| crystal | case | theory | nearest-neighbour distance d_NN of Ni (neighbour: S), charge 0 [angstrom] | magnitude of the Ni displacement from its lattice site for defect charge 0 [angstrom] | nearest-neighbour distance d_NN of Ni (neighbour: S), charge -1 [angstrom] | magnitude of the Ni displacement from its lattice site for defect charge -1 [angstrom] |
|---|---|---|---|---|---|---|
| cubic zinc monosulfide | nickel at the zinc position | DFT-r2SCAN | 2.29 | 0.11 | 2.27 | 0.05 |